Compound; Space group; System; Theory; Remark; Result
F7GaRbSc; Amm2, No. 38; +1.2% [001] uniaxial strain; HSE06 hybrid DFT; -; "longest distance from Rb to its first shell of neighbours 3.317 Å; mean transverse strain -0.242 %"
PbSe4Sn2Zn; P4mm, No. 99; -; DFT (PBEsol); -; density of states within about 0.2 eV of the Fermi level 0.115 states/eV per atom
Au5CuIn2; Pmm2, No. 25; -1% isotropic strain within the (010) plane; r2SCAN meta-GGA; -; "longest distance from In to its first shell of neighbours 3.057 Å; strain normal to the (010) plane 1.714 %"
CTe2; Pbcn, No. 60; -1.6% isotropic strain within the (001) plane; rVV10; -; "hole mass (harmonic mean over directions) 0.250 m_e; energy relative to the unstrained cell 1.020 meV/atom; mean in-plane stress, positive in tension -0.310 GPa"
YCr2Ga2; I4/mmm; -; r2SCAN meta-GGA; -; "density of states within about 0.2 eV of the Fermi level 0.536 states/eV per atom; largest spin moment on one atom 3.300 μB"
RuN3O3Br; P63mc; -; PET-MAD-S 1.6+D3(BJ) (machine-learned potential); -; bulk modulus 11 GPa
Al6As8GaSc; P3m1, No. 156; -; PET-MAD-S 1.6 (machine-learned potential); -; formation energy -0.63 eV per atom
AsBMgO5; P3121, No. 152; -; HSE12s; -; calculated band gap 5.08 eV
ReTa4Te10; Cm, No. 8; +1% isotropic strain within the (001) plane; HISS; -; calculated band gap 0.00 eV
GePb2SiSr2; Imma, No. 74; -; MACE-MPA-0 (machine-learned potential); -; volume 30.9 Å³ per atom
BaIn4O8Sr; P1, No. 1; -; MACE-MPA-0 (machine-learned potential); -; volume 16.6 Å³ per atom
Al2As3Na2; P21/c, No. 14; +2.4% isotropic strain within the (010) plane; HISS; -; calculated smallest direct gap 2.172 eV
IrPTe; P21/c, No. 14; -; r2SCAN meta-GGA; doubtful: two programs disagree under PBEsol; mean electron effective mass 0.73 electron masses
NbO4Sn; Cmmm, No. 65; -; PET-OMat-S (machine-learned potential); -; "shear modulus (Hill average) 95.44 GPa; Young's modulus (Hill average) 241.5 GPa; Poisson's ratio (Hill average) 0.265; longitudinal speed of sound in a polycrystal 7.024 km/s; transverse speed of sound in a polycrystal 3.971 km/s; elastic Debye temperature 565.0 K"
CaFeMgO6Sr; F-43m, No. 216; -; r2SCAN meta-GGA; -; volume 12.5 Å³ per atom
AlB2P2Sb; P3m1, No. 156; -; DFT (PBEsol); doubtful: the gap is so narrow that the bands may be inverted; mean electron effective mass 0.36 electron masses
GaIn2S; Cmcm, No. 63; -2% isotropic strain within the (010) plane; HSE06 hybrid DFT; doubtful; energy relative to the unstrained cell 5.912 meV/atom
AlCo4Cu3; Cm, No. 8; -; MACE-MPA-0 (machine-learned potential); -; bulk modulus 151 GPa
AgCuHfRb2Te4; C222, No. 21; pressure: 1 GPa; HSE06 hybrid DFT; -; "lattice constant a 6.437 Å; lattice constant b 14.72 Å; lattice constant c 6.226 Å; density 5.805 g/cm³; mean distance to the nearest neighbour 2.918 Å; shortest distance from Te to its first shell of neighbours 2.650 Å"
BiInSe6Zn3; R3, No. 146; using the Zn3TlInSe6 cell parameters; r2SCAN meta-GGA; -; hole mass (harmonic mean over directions) 0.680 m_e
ordered Ta0.5Nb0.5C; P-6m2, No. 187; pressure: 20 GPa; DFT-LDA; -; volume 10.2 Å³ per atom
Al3MoRh2; P4/mmm, No. 123; -; HLE17; -; net magnetic moment 0.21 μB per atom
F5MgSb; P-1, No. 2; using the MgAuF5 cell parameters; HSE06 hybrid DFT; -; calculated smallest direct gap 3.806 eV
Ag2CO3; P21/m, No. 11; +2% axial strain along [001] at fixed cross-section; DFT-LDA; doubtful; hole mass (harmonic mean over directions) 1.316 m_e